{"compound": "CoNi2InSb", "space_group": "P-6m2", "method": "MS-PBEl", "density of states within about 0.4 eV of the Fermi level [states/eV per atom]": 0.772}
{"compound": "CaMgCu", "space_group": "P21/c", "method": "PBEsol", "density of states within about 0.4 eV of the Fermi level [states/eV per atom]": 0.564}
{"compound": "Ca2AgGa3Al4", "space_group": "C222", "system": "mercury replacing gallium (HgGa) (4-fold site), 1/9 substitution", "method": "LDA", "density of states within about 0.4 eV of the Fermi level [states/eV per atom]": 0.306}
{"compound": "CoNiCu2", "space_group": "P3m1", "method": "HSE06", "density of states within about 0.4 eV of the Fermi level [states/eV per atom]": 0.398, "spin polarisation near the Fermi level [%]": -42.36, "largest spin moment on one atom [μB]": 2.130}
{"compound": "B2 WMo", "space_group": "Pm-3m", "system": "neutral molybdenum-site vacancy (VMo), 32-atom simulation cell", "method": "r2SCAN", "density of states within about 0.4 eV of the Fermi level [states/eV per atom]": 0.472}
{"compound": "BaYB12", "space_group": "Fm-3m", "system": "neutral yttrium self-interstitial (Y_{i}), 56-atom simulation cell", "method": "HSE06", "density of states within about 0.4 eV of the Fermi level [states/eV per atom]": 0.110}
{"compound": "Hf3RhCu2Al3", "space_group": "P31m", "system": "ruthenium replacing rhodium (RuRh), 1/6 substitution", "method": "PBEsol", "density of states within about 0.4 eV of the Fermi level [states/eV per atom]": 0.670}
{"compound": "Hf3Zr2TaN6", "space_group": "P3m1", "method": "r2SCAN-L", "density of states within about 0.4 eV of the Fermi level [states/eV per atom]": 0.283}